r2SCAN+rVV10 predicts that vacant O site near the boundary between non-crystalline La2O3 and non-crystalline SiO2 (1.2 Å into the amorphous SiO2 from interface 1, total charge 0, reaction: Si-Si + a free H atom → Si• + H-Si, or a bridge of H) (remark: one path at one site in one model; may include a change elsewhere in the stack; the start is hardly a minimum; not checked against measurements) has an E_initial (ref. neutral site + isolated H atom) of -0.18 eV.